Computed values

1. reaction MoH2(EtCp)2* → MoH(EtCp)2* + H* on Mo(110) precovered with 9.1 CO per nm², cell cross-section 1.75 nm^2: harmonic transition-state theory on r2SCAN+rVV10//rev-vdW-DF2 (remark: the same calculation in rev-vdW-DF2 missed its lab check on clean surfaces' barriers; may be too fast, as any rise to the separated fragments isn't counted) log10 of the reactive sticking coefficient at 300 °C, neglecting site blocking by the layer 0.0
2. abstraction reaction SiH(CH₃)₃ + Br → SiH(CH₂)(CH₃)₂ + HBr in the gas phase: collision-limit rate theory on r2SCAN-D4//ωB97X-D3(BJ) (remark: no saddle was found, and the real rate may be far lower; a second search found a slower path, over a saddle) base-10 logarithm of an upper limit to the limiting high-pressure rate constant k∞ in cm³ molecule⁻¹ s⁻¹ at 100 °C -12.9, base-10 logarithm of an upper limit to the limiting high-pressure rate constant k∞ in cm³ molecule⁻¹ s⁻¹ at 200 °C -11.7, base-10 logarithm of an upper limit to the limiting high-pressure rate constant k∞ in cm³ molecule⁻¹ s⁻¹ at 300 °C -10.8, base-10 logarithm of an upper limit to the limiting high-pressure rate constant k∞ in cm³ molecule⁻¹ s⁻¹ at 400 °C -10.3